Simulation summary

An O atom (bonded to 1 In, 2 Ga and 1 Zn; 3.94 Å from the defect) at an O vacancy (charge +2; the missing O was bonded to 2 In and 1 Zn; nearest metals In at 2.2 Å, In at 2.4 Å, Zn at 2.6 Å, Zn at 3.7 Å and Zn at 3.7 Å) in low-density amorphous InGaZnO₄ (5.53 g/cm³) was studied in HSE06 on r²SCAN geometries (remark: such values missed their lab check; a learned potential made the glass), where its ¹⁷O C_Q equals 4.18 MHz.